Computed values

| Crystal | Symmetry | Case | Theory | Remark | Result |
|---|---|---|---|---|---|
| single interstitial Cu atom in a-Zn2SiO4 | - | charge +1, mean over cells | r2SCAN | a learned potential made the glass | Bader charge of Cu (at the transition state of migration) 0.71 e; net spin moment (at the transition state of migration) 0 μB; distance from Cu to its nearest atom (at the transition state of migration) 2.00 Å; strain energy of the glass (at the transition state of migration) 0.96 eV |
| neutral Co atom interacting with a neutral Tc atom in vacuum | - | lowest electronic state found, relative to the separate atoms | scalar-relativistic ωB97M-V | not checked against measurements | interaction energy (2 Å apart) -0.701 eV |
| AlN | F-43m | three-layer (111) twin lamella, both faces together | LDA on r2SCAN geometries | not checked against measurements | fault energy -159 mJ/m² |
| isolated Ir adatom at an Sn-alloyed B-type step edge on Ir(111) (Sn in alternate edge sites) | - | - | transition-state theory on PBEsol with r2SCAN+rVV10's prefactor | the same calculation in r2SCAN+rVV10 missed its lab check on barriers; the adatom is metastable, as it's lower once it enters or rearranges the surface; the added element's arrangement is assumed | rate per path of hopping along the step's foot (25 °C) 0.0012 s⁻¹; rate per path of hopping along the step's foot (100 °C) 1.4 s⁻¹; rate per path of hopping along the step's foot (250 °C) 4400 s⁻¹; rate per path of hopping along the step's foot (400 °C) 380000 s⁻¹ |
| gas-phase reaction SnCl4(NH3) → SnCl4 + NH3 | - | - | ωB97M(2)//PBE0-D3(BJ) | not checked against measurements | bond dissociation enthalpy at 298 K 60.1 kJ/mol |
| SiH(OH) + H channel of gas-phase SiH2(OH) dissociation | - | - | ωB97M-V//ωB97X-D3(BJ) | not checked against measurements | bond dissociation energy at 0 K 2.23 eV |
| amorphous oxide with a metal composition of In:Ga:Zn = 4:2:3 | - | O atom (bonded to 3 Ga and 1 Zn; 4.00 Å from the defect) at interstitial H (charge -1; as a hydroxyl; nearest metals Zn at 2.7 Å, Ga at 2.7 Å, Zn at 2.7 Å, In at 2.8 Å and In at 3.0 Å) | HSE06 on r2SCAN geometries | such values missed their lab check; a learned potential made the glass; metals trap two of the electrons, and in HSE06 such forms are almost never as stable as charge +1; includes a lasting rearrangement of the glass | quadrupole coupling C_Q of ¹⁷O 2.48 MHz |
| the reaction SiF2I2* → SiFI2* + F* on Co/Si-terminated CoSi(100) | - | - | harmonic transition-state theory on optB88-vdW//rev-vdW-DF2 | the same calculation in rev-vdW-DF2 missed its lab check on barriers; only an estimate, as no saddle converged | log10 of the forward rate constant in s⁻¹ (200 °C) 7.2; log10 of the forward rate constant in s⁻¹ (300 °C) 8.2; log10 of the forward rate constant in s⁻¹ (400 °C) 8.9; log10 of the backward rate constant in s⁻¹ (300 °C, per site at unit coverages) -1.4; log10 of the reaction probability per collision from the gas (300 °C) 0.0 |
| electron-induced loss of a singly charged fluorine cation from gas-phase CFCl2Br leaving neutral CCl2Br and 2 free electrons | - | - | ωB97M-V//ωB97X-D3(BJ) | - | thermochemical threshold energy at 0 K 21.95 eV |
| Dy2O3 | Ia-3 | P on O's site | G₀W₀@r2SCAN + r2SCAN relaxation energies | the host's gap may be too narrow; not converged with the cell's size; not checked against measurements; 4f levels left out | transition level above valence band (+1/-1) 3.63 eV |
| NbSiAs | P4/nmm | r2SCAN structure | r2SCAN + spin-orbit coupling | - | product ρλ of resistivity and mean free path (constant mean free path, along a) 49.3 ×10⁻¹⁶ Ω m²; product ρλ of resistivity and mean free path (constant mean free path, along c) 64.6 ×10⁻¹⁶ Ω m²; product ρλ of resistivity and mean free path (constant mean free path, from the conductivity's mean over directions) 53.5 ×10⁻¹⁶ Ω m² |
| wurtzite Al0.67Sc0.33N with Zn on 6.25% of the cation sites and compensating vacancies on 2.08% of the N sites | - | stress-free, one quasi-random Al29Sc16Zn3N47 cell, uniform polarization reversal through the layered hexagonal structure | PBEsol | the same calculation in r2SCAN+rVV10 missed its lab check; real films switch at far lower fields | intrinsic coercive field from the path's steepest slope (forward) 9.2 MV/cm; intrinsic coercive field from the path's steepest slope (backward) 7.8 MV/cm |
| bare ruthenium(0001) | - | (2,4-dimethylpentadienyl)(ethylcyclopentadienyl)ruthenium adsorbed on a full inhibitor layer of acetylacetone (enol) (bound by Hacac → C5H7O2* + ½ H2; 2.5 per nm²), less one molecule per cell,, 1.57 nm² cell | r2SCAN+rVV10 | - | shortest distance from the molecule's H to the surface's Ru 2.50 Å; height of the precursor's Ru above the undisturbed layer's top heavy atom 2.5 Å; net Bader charge of the adsorbed molecule -0.02 e |
| the aqueous cleavage of the Si-O bond of Si(OH)3-OSi(OH)3 (a cluster model of SiO2) by NH3 | - | 3 further explicit waters, etchant at 1 mol/L, associative path | ωB97M-V/SMD//B3LYP-D4 | this method missed its lab check | electronic energy of the reactant complex relative to the separated reactants -73.5 kJ/mol; electronic energy of the first transition state relative to the separated reactants (Si-N forms) -39.6 kJ/mol; electronic energy of the intermediate relative to the separated reactants (adduct) -61.7 kJ/mol; electronic energy of the second transition state relative to the separated reactants (Si-O breaks) 15.1 kJ/mol; electronic energy of the product complex relative to the separated reactants -49.5 kJ/mol |
| F2 on the hydroxylated (-111) facet of monoclinic-phase ZrO2 bearing 4.5 bridging OH nm⁻² | - | coverage 0.75 per nm², reacted: split into 2 × F (on Zr), 1 F-F bond opened | r2SCAN+rVV10 | not checked against measurements | reactive adsorption energy from the gas (negative if exothermic) -4.43 eV |
| NMe3 adsorbed on hydroxylated monoclinic HfO2(-111), with 2.3 terminal OH and 2.3 bridging OH per nm² | - | coverage 0.76 per nm², intact | r2SCAN+rVV10 | - | net Bader charge on the adsorbate 0.04 e; vacuum level shift on adsorption -0.41 eV |
| freestanding Hf0.5Zr0.5O2 membrane with (011) faces and 8 cation layers, derived from the polar oIII polymorph (Pca2_1) | - | polar axis c, Hf and Zr in alternate planes, with 3 × (O replaced by NH) on each face per 37 Å² cell | LDA on r2SCAN+rVV10 geometries | not checked against measurements | energy of the crystal that it was cut from relative to the bulk monoclinic (P21/c) phase 43.3 meV per cation |
| neutral Si atom interacting with a neutral Cd atom in vacuum | - | lowest electronic state found, classical scattering by the repulsive part of the potential, Cd striking Si at rest, by laboratory energy | scalar-relativistic r2SCAN | not checked against measurements | nuclear stopping cross section (at 500 eV) 602 eV Å²; nuclear stopping cross section (at 1501 eV) 1120 eV Å²; nuclear stopping cross section (at 5003 eV) 1900 eV Å²; nuclear stopping cross section (at 15008 eV) 2720 eV Å² |
| clean TiN(100) | - | O atom (bonded to Ti of the surface) of the adsorbed product of the step RuO4 → RuO3* + O*, coverage 0.86 per nm² | r2SCAN ΔSCF on r2SCAN+rVV10 geometries | not checked against measurements; may be in another magnetic state; the product may have lower forms | core-level O 1s binding-energy shift (relative to O bonded to Ru in gaseous RuO4, after adding the adsorbate-free surface's work function) -8.03 eV; initial-state part of the O 1s shift (relative to O bonded to Ru in gaseous RuO4, after adding the adsorbate-free surface's work function) -5.39 eV; final-state (screening) part of the O 1s shift (relative to O bonded to Ru in gaseous RuO4, after adding the adsorbate-free surface's work function) -2.64 eV |
| the gas-phase dissociative electron attachment e⁻ + Ta(vinyl)Cl4 → Ta(vinyl)Cl3 + Cl⁻ | - | - | PBE0-D3(BJ)//ωB97X-D3(BJ) | not checked against measurements | thermochemical threshold energy at 0 K 0.21 eV |
| corundum (Al2O3) | - | C–Zr complex (CO–ZrAl), charge -1, C1 symmetry | HSE06 at r2SCAN's lattice | - | mean distance from C to 2 Al neighbours (for the defect's C) 1.870 Å |
| aqueous conversion of [BiCl4(H2O)2]⁻ (octahedral, singlet) to [BiCl4]⁻ (seesaw, singlet) | - | balanced by liquid water | LC-ωPBE-D3(BJ)/SMD//B3LYP-D4 with no outer waters | not checked against measurements | standard Gibbs energy change at 25 °C -13.6 kJ/mol |
| La,W-codoped polar orthorhombic ZrO2 (Pca2₁) with 6.25% La and 3.12% W on the cation sites | - | stress-free, one quasi-random Zr29La2WO64 cell | HSE06 | - | mean static permittivity (at fixed strain) 27.6; static permittivity along the long axis a (at fixed strain) 22.4; static permittivity along b (at fixed strain) 30.0; static permittivity along the polar axis c (at fixed strain) 30.3 |
| gas-phase reaction ScMe3 + NH3 → ScMe2(NH2) + CH4 | - | - | transition-state theory on ωB97M-V//PBE0-D3(BJ) | not checked against measurements; the reactants first form a complex; the barrier from the reactants' complex may be much higher | log10 of the rate per molecule in s⁻¹ under 100 Pa of the co-reactant (400 °C) 6.3 |
| e + MoHCl3 → H + MoCl3+ + 2e (dissociative ionization, gas phase) | - | - | B2GP-PLYP-D3(BJ)//ωB97X-D3(BJ) | not checked against measurements | thermochemical threshold energy at 0 K 11.24 eV |
| BaAg5 | P6/mmm | - | RPBE | not checked against measurements | Fermi surface area summed over both spins 20.5 Å⁻²; mean Fermi velocity 7.95 ×10⁵ m/s; density of states at the Fermi level 0.558 states/(eV atom) |
| STHs (O-O peroxide defect, q = +2) in a-Ga-Zn-O (Ga/Zn = 1/1) | - | on atoms within a few Å of an O site at the top of the valence band, originally bonded to Zn at 1.91 Å, Zn at 1.99 Å, Zn at 2.02 Å, Zn at 2.05 Å, Fermi level at the conduction band minimum, against the perfect film | HSE06 | a learned potential made the glass; not checked against measurements, and a related check on crystals missed; one site in one model | formation energy (charge +2) 4.87 eV |
| FeB-type ZrSi | - | r2SCAN structure, axes b < c < a | PBEsol + Boltzmann transport with a constant relaxation time | the same calculation in r2SCAN missed its lab check on Hall coefficients for a constant mean free path; a component's sign depends on the scattering that is assumed | ordinary weak-field Hall coefficient at 295 K (negative if electron-like) (field along a) -13.3 ×10⁻¹⁰ m³/C; ordinary weak-field Hall coefficient at 295 K (negative if electron-like) (field along b) -23.9 ×10⁻¹⁰ m³/C; ordinary weak-field Hall coefficient at 295 K (negative if electron-like) (field along c) -10.7 ×10⁻¹⁰ m³/C; ordinary weak-field Hall coefficient at 295 K (negative if electron-like) (averaged over directions) -16.0 ×10⁻¹⁰ m³/C |
| 3C-SiC | - | vacant Si site (VSi), 3C polytype, charge -1, spin 3/2, about Td symmetry, nucleus: C with 3 Si at 1.83 Å, with the most spin, mean of 4 alike | HSE06 | - | isotropic ¹³C hyperfine coupling a 46.5 MHz; axial ¹³C hyperfine coupling b (A∥ = a + 2b) 17.4 MHz; net spin on the atom (in its Voronoi cell) 0.603 electrons; net s spin on the atom (in its PAW sphere) 0.030 electrons; net p spin on the atom (in its PAW sphere) 0.301 electrons |
| cubic BAs | F-43m | interstitial H next to interstitial H, charge 0, atom: As with 4 B at 2.03 to 2.07 Å, 2.4 Å from the defect | PBEsol ΔSCF on r2SCAN geometries | such values missed their lab check | core-level As 3d binding-energy shift (relative to the perfect crystal) -0.16 eV |
| (0001) face of beta-Si3N4 carrying 6.0 OH and 6.0 NH groups per square nanometer | - | etch step (*N)2(*NH)Si(OH) + H2O(g) → (*N)2Si(OH)2···*NH2 (H2O adding across the Si-N back bond (to *NH)), 1.50 nm² cell | r2SCAN+rVV10 | the surface is metastable, as it has a lower form | length of the new Si-O bond in the product 1.77 Å; length of the new N-H bond in the product 1.03 Å |
| interstitial H in amorphous In-Ga-Zn oxide (In:Ga:Zn = 1:1:2) | - | charge -1, with H bonded to In at 1.89 Å, In at 1.98 Å, and 2.49 Å from the nearest O | r2SCAN | a learned potential made the glass; this method's wavenumbers just missed their lab check | highest harmonic wavenumber of H 1300 cm-1; Bader charge of H -0.44 e |